Simulation summary

| formula | space group | functional | remark | enthalpy of formation [eV per atom] | measured |
|---|---|---|---|---|---|
| Mg2Cu | P4/mmm | hybrid DFT (HSE06) | doubtful: it includes the strain energy of another functional's geometry | 0.02 | Mg2Cu (Fddd): formation enthalpy = -28.8 kJ/mol (298 K) |
| WSi | P4/nmm | DFT (PBEsol) | - | -0.33 | - |
| Ag4In3SbO4S4 | I4mm | hybrid DFT (HSE06) | doubtful: it includes the strain energy of another functional's geometry | -0.58 | - |
| YAuSTe | R-3m | PET-OMAD-S (machine-learned potential) | doubtful: it includes the strain energy of another functional's geometry | -1.10 | - |
| MnZnSc4Se8 | F-43m | DFT (r2SCAN) | - | -1.67 | - |
| La4ZnPdN4 | Cmmm | SevenNet-0 (machine-learned potential) | - | -1.07 | - |
| Sc6In2ON | P4/mmm | BLYP | - | -1.37 | - |
| Ni3Sn2Bi | Cmcm | BEEF-vdW | - | -0.14 | - |
| CoAuSn2 | P-3m1 | DFT (PBEsol) | - | -0.19 | - |
| HfFePtSi2 | I-4m2 | PET-OMat-S (machine-learned potential) | - | -0.70 | - |
| WMoIrCu | Pmm2 | PET-OMat-S (machine-learned potential) | - | -0.02 | - |
| WCo4Ga3 | P4/mmm | WC | - | -0.21 | - |
| CoNi2Sn4 | R-3m | vdW-DF2 | doubtful: it includes the strain energy of another functional's geometry | 0.11 | - |
| Ga3BAs4 | P3m1 | DFT (PBEsol) | - | -0.08 | - |
| La4SnSbTe2 | P2/m | BEEF-vdW | - | -1.33 | - |
| WNi8 | I4/mmm | hybrid DFT (HSE06) | - | 0.14 | - |